cyclo-C(CH<sub>2</sub>CH<sub>3</sub>)CH<sub>2</sub>CH<sub>2</sub>CH<sub>2</sub>CH adsorbed on Ir(100) by optB88-vdW//rev-vdW-DF2 (remark: the same calculation in rev-vdW-DF2 missed its lab check on binding energies) → Gibbs adsorption energy within the harmonic approximation at 200 °C and 10 Pa -0.47 eV, Gibbs adsorption energy within the harmonic approximation at 300 °C and 10 Pa -0.18 eV, Gibbs adsorption energy within the harmonic approximation at 400 °C and 10 Pa 0.11 eV
HCHO adsorbed on Al/Cu-terminated θ-CuAl<sub>2</sub> (101) slab by rev-vdW-DF2 (remark: this method missed its lab check on binding energies) → Gibbs adsorption energy within the harmonic approximation at 200 °C and 10 Pa -0.28 eV, Gibbs adsorption energy within the harmonic approximation at 300 °C and 10 Pa -0.02 eV, Gibbs adsorption energy within the harmonic approximation at 400 °C and 10 Pa 0.24 eV